When Al0.6Si0.25Sc0.15OxNy glass (N/(N+O) = 0.5) is calculated with r2SCAN+rVV10 (remark: a learned potential made the glass; this method failed its lab check; its conductivities tend to be low), the Allen-Feldman thermal conductivity (100 K) is 0.511 W/(m K), the Allen-Feldman thermal conductivity (150 K) is 0.806 W/(m K), the Allen-Feldman thermal conductivity (200 K) is 1.03 W/(m K), the Allen-Feldman thermal conductivity (250 K) is 1.19 W/(m K), the Allen-Feldman thermal conductivity (400 K) is 1.46 W/(m K) and the Allen-Feldman thermal conductivity (500 K) is 1.55 W/(m K).
When Al0.4Hf0.31Nb0.29O1.945 glass is calculated with r2SCAN+rVV10 (remark: a learned potential made the glass; this method failed its lab check; its conductivities tend to be low), the Allen-Feldman thermal conductivity (600 K) is 1.06 W/(m K).
We ran r2SCAN+rVV10 on amorphous Si63La37 oxynitride with 22% N (remark: a learned potential made the glass; this method failed its lab check; its conductivities tend to be low) and found that its Allen-Feldman thermal conductivity (100 K) is 0.350 W/(m K), its Allen-Feldman thermal conductivity (150 K) is 0.477 W/(m K), its Allen-Feldman thermal conductivity (200 K) is 0.567 W/(m K), its Allen-Feldman thermal conductivity (250 K) is 0.632 W/(m K), its Allen-Feldman thermal conductivity (400 K) is 0.746 W/(m K) and its Allen-Feldman thermal conductivity (500 K) is 0.786 W/(m K).
When B45C10N45 glass (1.925 g/cm3) is calculated with r2SCAN+rVV10 (remark: a learned potential made the glass; this method failed its lab check; its conductivities tend to be low), the Allen-Feldman thermal conductivity (100 K) is 0.373 W/(m K), the Allen-Feldman thermal conductivity (150 K) is 0.626 W/(m K), the Allen-Feldman thermal conductivity (200 K) is 0.881 W/(m K), the Allen-Feldman thermal conductivity (250 K) is 1.12 W/(m K), the Allen-Feldman thermal conductivity (400 K) is 1.64 W/(m K) and the Allen-Feldman thermal conductivity (500 K) is 1.86 W/(m K).
When N0.519Si0.434H0.047 glass (2.8 g/cm3) is calculated with r2SCAN+rVV10 (remark: a learned potential made the glass; this method failed its lab check; its conductivities tend to be low), the Allen-Feldman thermal conductivity (100 K) is 0.480 W/(m K), the Allen-Feldman thermal conductivity (150 K) is 0.775 W/(m K), the Allen-Feldman thermal conductivity (200 K) is 1.00 W/(m K), the Allen-Feldman thermal conductivity (250 K) is 1.17 W/(m K), the Allen-Feldman thermal conductivity (400 K) is 1.46 W/(m K) and the Allen-Feldman thermal conductivity (500 K) is 1.56 W/(m K).
We ran r2SCAN+rVV10 on C0.42Si0.35H0.23 glass (2.383 g/cm3) (remark: a learned potential made the glass; this method failed its lab check; its conductivities tend to be low) and found that its Allen-Feldman thermal conductivity (100 K) is 0.419 W/(m K), its Allen-Feldman thermal conductivity (150 K) is 0.658 W/(m K), its Allen-Feldman thermal conductivity (200 K) is 0.832 W/(m K), its Allen-Feldman thermal conductivity (250 K) is 0.954 W/(m K), its Allen-Feldman thermal conductivity (400 K) is 1.15 W/(m K) and its Allen-Feldman thermal conductivity (500 K) is 1.22 W/(m K).
When In0.9W0.1O1.65 glass is calculated with r2SCAN+rVV10 (remark: a learned potential made the glass; this method failed its lab check; its conductivities tend to be low), the Allen-Feldman thermal conductivity (600 K) is 0.837 W/(m K).
When amorphous As50Ge20Se30 is calculated with r2SCAN+rVV10 (remark: a learned potential made the glass; this method failed its lab check; its conductivities tend to be low), the Allen-Feldman thermal conductivity (100 K) is 0.150 W/(m K), the Allen-Feldman thermal conductivity (150 K) is 0.161 W/(m K), the Allen-Feldman thermal conductivity (200 K) is 0.166 W/(m K), the Allen-Feldman thermal conductivity (250 K) is 0.168 W/(m K), the Allen-Feldman thermal conductivity (400 K) is 0.171 W/(m K) and the Allen-Feldman thermal conductivity (500 K) is 0.172 W/(m K).
We ran r2SCAN+rVV10 on Zn0.56Ge0.3Sn0.14O1.44 glass (remark: a learned potential made the glass; this method failed its lab check; its conductivities tend to be low) and found that its Allen-Feldman thermal conductivity (100 K) is 0.444 W/(m K), its Allen-Feldman thermal conductivity (150 K) is 0.571 W/(m K), its Allen-Feldman thermal conductivity (200 K) is 0.652 W/(m K), its Allen-Feldman thermal conductivity (250 K) is 0.707 W/(m K), its Allen-Feldman thermal conductivity (400 K) is 0.793 W/(m K) and its Allen-Feldman thermal conductivity (500 K) is 0.819 W/(m K).
When La0.61Nb0.39O1.89 glass is calculated with r2SCAN+rVV10 (remark: a learned potential made the glass; this method failed its lab check; its conductivities tend to be low), the Allen-Feldman thermal conductivity (100 K) is 0.390 W/(m K), the Allen-Feldman thermal conductivity (150 K) is 0.514 W/(m K), the Allen-Feldman thermal conductivity (200 K) is 0.602 W/(m K), the Allen-Feldman thermal conductivity (250 K) is 0.664 W/(m K), the Allen-Feldman thermal conductivity (400 K) is 0.761 W/(m K) and the Allen-Feldman thermal conductivity (500 K) is 0.791 W/(m K).
We ran r2SCAN+rVV10 on amorphous Hf65Ti19La16 oxide (remark: a learned potential made the glass; this method failed its lab check; its conductivities tend to be low) and found that its Allen-Feldman thermal conductivity (600 K) is 0.949 W/(m K).
When Ge50S35Sn15 glass is calculated with r2SCAN+rVV10 (remark: a learned potential made the glass; this method failed its lab check; its conductivities tend to be low), the Allen-Feldman thermal conductivity (600 K) is 0.276 W/(m K).
When Si0.56Zr0.24Al0.2OxNy glass (N/(N+O) = 0.1) is calculated with r2SCAN+rVV10 (remark: a learned potential made the glass; this method failed its lab check; its conductivities tend to be low), the Allen-Feldman thermal conductivity (100 K) is 0.414 W/(m K), the Allen-Feldman thermal conductivity (150 K) is 0.583 W/(m K), the Allen-Feldman thermal conductivity (200 K) is 0.702 W/(m K), the Allen-Feldman thermal conductivity (250 K) is 0.789 W/(m K), the Allen-Feldman thermal conductivity (400 K) is 0.943 W/(m K) and the Allen-Feldman thermal conductivity (500 K) is 0.997 W/(m K).
We ran r2SCAN+rVV10 on amorphous Ge23Se46S31 (remark: a learned potential made the glass; this method failed its lab check; its conductivities tend to be low) and found that its Allen-Feldman thermal conductivity (600 K) is 0.140 W/(m K).
When amorphous C63H20Si10N7 at 2.733 g/cm³ is calculated with r2SCAN+rVV10 (remark: a learned potential made the glass; the glass is under strong stress; this method failed its lab check; its conductivities tend to be low), the Allen-Feldman thermal conductivity (100 K) is 0.417 W/(m K), the Allen-Feldman thermal conductivity (150 K) is 0.731 W/(m K), the Allen-Feldman thermal conductivity (200 K) is 1.01 W/(m K), the Allen-Feldman thermal conductivity (250 K) is 1.25 W/(m K), the Allen-Feldman thermal conductivity (400 K) is 1.72 W/(m K) and the Allen-Feldman thermal conductivity (500 K) is 1.90 W/(m K).
When Hf0.52Si0.28La0.14Ti0.06O1.93 glass is calculated with r2SCAN+rVV10 (remark: a learned potential made the glass; this method failed its lab check; its conductivities tend to be low), the Allen-Feldman thermal conductivity (100 K) is 0.344 W/(m K), the Allen-Feldman thermal conductivity (150 K) is 0.470 W/(m K), the Allen-Feldman thermal conductivity (200 K) is 0.565 W/(m K), the Allen-Feldman thermal conductivity (250 K) is 0.634 W/(m K), the Allen-Feldman thermal conductivity (400 K) is 0.751 W/(m K) and the Allen-Feldman thermal conductivity (500 K) is 0.789 W/(m K).
When In0.59Zn0.27Ga0.14O1.365 glass is calculated with r2SCAN+rVV10 (remark: a learned potential made the glass; this method failed its lab check; its conductivities tend to be low), the Allen-Feldman thermal conductivity (600 K) is 0.880 W/(m K).
We ran r2SCAN+rVV10 on Al0.41Hf0.34Si0.25O1.795 glass (remark: a learned potential made the glass; this method failed its lab check; its conductivities tend to be low) and found that its Allen-Feldman thermal conductivity (100 K) is 0.351 W/(m K), its Allen-Feldman thermal conductivity (150 K) is 0.509 W/(m K), its Allen-Feldman thermal conductivity (200 K) is 0.631 W/(m K), its Allen-Feldman thermal conductivity (250 K) is 0.723 W/(m K), its Allen-Feldman thermal conductivity (400 K) is 0.883 W/(m K) and its Allen-Feldman thermal conductivity (500 K) is 0.937 W/(m K).
We ran r2SCAN+rVV10 on Si0.66Na0.34O1.49 glass (remark: a learned potential made the glass; this method failed its lab check; its conductivities tend to be low) and found that its Allen-Feldman thermal conductivity (100 K) is 0.439 W/(m K), its Allen-Feldman thermal conductivity (150 K) is 0.587 W/(m K), its Allen-Feldman thermal conductivity (200 K) is 0.686 W/(m K), its Allen-Feldman thermal conductivity (250 K) is 0.756 W/(m K), its Allen-Feldman thermal conductivity (400 K) is 0.882 W/(m K) and its Allen-Feldman thermal conductivity (500 K) is 0.927 W/(m K).
When Ge46Se49Te5 glass is calculated with r2SCAN+rVV10 (remark: a learned potential made the glass; this method failed its lab check; its conductivities tend to be low), the Allen-Feldman thermal conductivity (100 K) is 0.166 W/(m K), the Allen-Feldman thermal conductivity (150 K) is 0.178 W/(m K), the Allen-Feldman thermal conductivity (200 K) is 0.183 W/(m K), the Allen-Feldman thermal conductivity (250 K) is 0.186 W/(m K), the Allen-Feldman thermal conductivity (400 K) is 0.188 W/(m K) and the Allen-Feldman thermal conductivity (500 K) is 0.189 W/(m K).
We ran r2SCAN+rVV10 on amorphous Hf80Zr11Mg9 oxynitride with 35% N (remark: a learned potential made the glass; this method failed its lab check; its conductivities tend to be low) and found that its Allen-Feldman thermal conductivity (100 K) is 0.412 W/(m K), its Allen-Feldman thermal conductivity (150 K) is 0.562 W/(m K), its Allen-Feldman thermal conductivity (200 K) is 0.677 W/(m K), its Allen-Feldman thermal conductivity (250 K) is 0.761 W/(m K), its Allen-Feldman thermal conductivity (400 K) is 0.899 W/(m K) and its Allen-Feldman thermal conductivity (500 K) is 0.941 W/(m K).
When Hf0.55Ta0.45O2.225 glass is calculated with r2SCAN+rVV10 (remark: a learned potential made the glass; this method failed its lab check; its conductivities tend to be low), the Allen-Feldman thermal conductivity (600 K) is 0.904 W/(m K).
When amorphous Al65Si35 oxide is calculated with r2SCAN+rVV10 (remark: a learned potential made the glass; this method failed its lab check; its conductivities tend to be low), the Allen-Feldman thermal conductivity (600 K) is 1.46 W/(m K).
When Zn0.42Sn0.31Ga0.22In0.05O1.445 glass is calculated with r2SCAN+rVV10 (remark: a learned potential made the glass; this method failed its lab check; its conductivities tend to be low), the Allen-Feldman thermal conductivity (100 K) is 0.464 W/(m K), the Allen-Feldman thermal conductivity (150 K) is 0.612 W/(m K), the Allen-Feldman thermal conductivity (200 K) is 0.712 W/(m K), the Allen-Feldman thermal conductivity (250 K) is 0.780 W/(m K), the Allen-Feldman thermal conductivity (400 K) is 0.886 W/(m K) and the Allen-Feldman thermal conductivity (500 K) is 0.918 W/(m K).